First-principles data

Q: What does PBEsol+DMFT give for ScVO$_{3}$ in No. 161?
A: The largest lasting moment of a d shell in the paramagnet is 1.916 μB and the largest instantaneous moment of a d shell is 2.136 μB.

Q: What does PBEsol+DMFT give for diiron silicide (Fe$_{2}$Si) in No. 164 (+1% biaxial strain in (0001), no Poisson relaxation)?
A: The largest lasting moment of a d shell in the paramagnet is 2.316 μB and the largest instantaneous moment of a d shell is 2.584 μB.

Task: estimate the PBEsol+DMFT result for NbW in Cmme.
Answer: largest lasting moment of a d shell in the paramagnet 0.051 μB, largest instantaneous moment of a d shell 1.724 μB and mass enhancement of the quasiparticles 1.056

Task: estimate the PBEsol+DMFT result for TiSi2-type titanium digermanide.
Answer: largest lasting moment of a d shell in the paramagnet 0.063 μB, largest instantaneous moment of a d shell 1.637 μB and mass enhancement of the quasiparticles 1.117

Q: What does PBEsol+DMFT give for ZrV$_{2}$C$_{2}$ in No. 166 (in the unit cell of TaV$_{2}$C$_{2}$)?
A: The largest lasting moment of a d shell in the paramagnet is 0.109 μB, the largest instantaneous moment of a d shell is 1.734 μB and the mass enhancement of the quasiparticles is 1.169.

Task: estimate the PBEsol+DMFT result for YMnPb in No. 194.
Answer: largest lasting moment of a d shell in the paramagnet 3.675 μB and largest instantaneous moment of a d shell 3.779 μB

Task: estimate the PBEsol+DMFT result for Y$_{3}$CoZn$_{2}$ in No. 123.
Answer: largest lasting moment of a d shell in the paramagnet 0.503 μB, largest instantaneous moment of a d shell 1.510 μB and mass enhancement of the quasiparticles 1.478

Task: estimate the PBEsol+DMFT result for LaRh$_{2}$Ge$_{2}$ in No. 139.
Answer: largest lasting moment of a d shell in the paramagnet 0.070 μB, largest instantaneous moment of a d shell 1.202 μB and mass enhancement of the quasiparticles 1.055